Simulation summary

ZrHg$_{3}$ [Pm-3m, no. 221] | PBEsol | modulus of rigidity (G): 29 GPa | Young modulus: 78 GPa
Na2Mg5InSn2 [P63/mmc] | r2SCAN | modulus of rigidity (G): 17 GPa | Young modulus: 42 GPa
Zn$_{2}$SiSe$_{4}$ [I-4, no. 82] | HSE06 | calculated smallest valence-to-conduction band separation at the same k-point: 2.77 eV | calculated band-gap energy (incl. SOC): 2.63 eV | density ρ: 4.78 g/cm³ | ΔE vs. competing phases: 38 meV per atom
ThRh$_{2}$Si$_{2}$ [I4/mmm, no. 139], (105) facet | r2SCAN | workfunction: 3.70 eV